Ca2Ni4ZnP3 [P-4m2, #115], neutral vacant P site (Va_P) (5-fold site), supercell size: 30 atoms, reference: pure elements
functional: GGA-PBEsol
energy of formation: 3.53 eV

Mg3Zr [P4/mmm, #123], neutral Mg interstitial (Mg_i), supercell of 32 atoms, under zirconium-rich conditions
functional: r²SCAN-L
remark: doubtful: it includes the strain energy of another functional's geometry
energy of formation: 2.29 eV